First-principles data

Calculations on Ag3Pt (space group #221) with revTPSS (remark: doubtful: it includes the strain energy of another functional's geometry) yield an energy of mixing from Pt and Ag in the Fm-3m structure of 13.48 meV/atom.